{"compound": "Cu1 Zn1", "space_group": "#221", "system": "under uniaxial tension along [111], all other stress components relaxed", "method": "r2SCAN", "remark": "past the first instability in r2SCAN", "Cu-Zn bond length (most elongated bond of this type) under a tensile strain of 5% [angstrom]": 2.654, "Cu-Zn bond length (most elongated bond of this type) under a tensile strain of 7.5% [angstrom]": 2.718, "Cu-Zn bond length (most elongated bond of this type) under a tensile strain of 10% [angstrom]": 2.781, "Cu-Zn bond length (most elongated bond of this type) under a tensile strain of 12.5% [angstrom]": 2.844, "Cu-Zn bond length (most elongated bond of this type) under a tensile strain of 15% [angstrom]": 2.907, "Cu-Zn bond length (most elongated bond of this type) under a tensile strain of 17.5% [angstrom]": 2.970}